Calculated properties

* AlB2P3 (P3m1, no. 156), (11-20) slab, 5.1 Å slab: DFT (PBE) surface energy per unit area 1.01 J m⁻²
* intermetallic Mg14MoGa (Amm2, no. 38), neutral Mg monovacancy (V_Mg) (site 4 of 7), 32-atom supercell, referenced to the pure elements: DFT (PBEsol) defect formation enthalpy ΔHf 0.80 eV